First-principles data

At the G0W0@ωB97X-D3(BJ)//ωB97X-D3(BJ) level, gaseous P(OEt) (name: ethoxophosphorus) (remark: not checked against measurements) shows an ionisation energy of occupied level 13, counted from the highest, degenerate levels grouped of 18.6 eV, an ionisation energy of occupied level 14, counted from the highest, degenerate levels grouped of 19.3 eV, an ionisation energy of occupied level 15, counted from the highest, degenerate levels grouped of 21.2 eV, an ionisation energy of occupied level 16, counted from the highest, degenerate levels grouped of 24.9 eV and an ionisation energy of occupied level 17, counted from the highest, degenerate levels grouped of 32.0 eV.
According to G0W0@ωB97X-D3(BJ)//ωB97X-D3(BJ), gaseous LaEt2(NH2) (name: amidodiethyllanthanum) (remark: not checked against measurements) has an ionisation energy of occupied level 13, counted from the highest, degenerate levels grouped of 23.9 eV, an ionisation energy of occupied level 14, counted from the highest, degenerate levels grouped of 24.9 eV and an ionisation energy of occupied level 15, counted from the highest, degenerate levels grouped of 25.6 eV.
According to G0W0@ωB97X-D3(BJ)//ωB97X-D3(BJ), gaseous GeH3(NEt2) (name: (diethylamino)germane) has an ionisation energy of occupied level 13, counted from the highest, degenerate levels grouped of 19.8 eV.
At the G0W0@ωB97X-D3(BJ)//ωB97X-D3(BJ) level, gaseous Ir(acac)(C4H6) (name: (acetylacetonato)(butadiene)iridium) (remark: not checked against measurements) shows an ionisation energy of occupied level 13, counted from the highest, degenerate levels grouped of 14.0 eV, an ionisation energy of occupied level 14, counted from the highest, degenerate levels grouped of 14.3 eV, an ionisation energy of occupied level 15, counted from the highest, degenerate levels grouped of 14.6 eV, an ionisation energy of occupied level 16, counted from the highest, degenerate levels grouped of 15.1 eV, an ionisation energy of occupied level 17, counted from the highest, degenerate levels grouped of 16.2 eV and an ionisation energy of occupied level 18, counted from the highest, degenerate levels grouped of 16.6 eV.
At the G0W0@ωB97X-D3(BJ)//ωB97X-D3(BJ) level, gaseous MoO2EtCl (name: chloro(ethyl)dioxomolybdenum) (remark: not checked against measurements) shows an ionisation energy of occupied level 13, counted from the highest, degenerate levels grouped of 16.2 eV, an ionisation energy of occupied level 14, counted from the highest, degenerate levels grouped of 20.9 eV, an ionisation energy of occupied level 15, counted from the highest, degenerate levels grouped of 24.8 eV, an ionisation energy of occupied level 16, counted from the highest, degenerate levels grouped of 25.0 eV and an ionisation energy of occupied level 17, counted from the highest, degenerate levels grouped of 28.4 eV.
According to G0W0@ωB97X-D3(BJ)//ωB97X-D3(BJ), gaseous Mo(NtBu)2(OH) (name: bis(tert-butylimido)(hydroxo)molybdenum) (remark: not checked against measurements) has an ionisation energy of occupied level 13, counted from the highest, degenerate levels grouped of 12.8 eV, an ionisation energy of occupied level 14, counted from the highest, degenerate levels grouped of 13.1 eV, an ionisation energy of occupied level 15, counted from the highest, degenerate levels grouped of 13.9 eV, an ionisation energy of occupied level 16, counted from the highest, degenerate levels grouped of 15.1 eV, an ionisation energy of occupied level 17, counted from the highest, degenerate levels grouped of 15.5 eV and an ionisation energy of occupied level 18, counted from the highest, degenerate levels grouped of 16.3 eV.
According to G0W0@ωB97X-D3(BJ)//ωB97X-D3(BJ), gaseous WClBr3 (name: tribromochlorotungsten) (remark: not checked against measurements) has an ionisation energy of occupied level 13, counted from the highest, degenerate levels grouped of 25.2 eV.
At the G0W0@ωB97X-D3(BJ)//ωB97X-D3(BJ) level, gaseous Ir(hfac)(C2H4)2 (name: bis(ethylene)(hexafluoroacetylacetonato)iridium) (remark: not checked against measurements) shows an ionisation energy of occupied level 13, counted from the highest, degenerate levels grouped of 14.9 eV, an ionisation energy of occupied level 14, counted from the highest, degenerate levels grouped of 14.9 eV, an ionisation energy of occupied level 15, counted from the highest, degenerate levels grouped of 15.1 eV, an ionisation energy of occupied level 16, counted from the highest, degenerate levels grouped of 15.4 eV, an ionisation energy of occupied level 17, counted from the highest, degenerate levels grouped of 15.5 eV and an ionisation energy of occupied level 18, counted from the highest, degenerate levels grouped of 15.7 eV.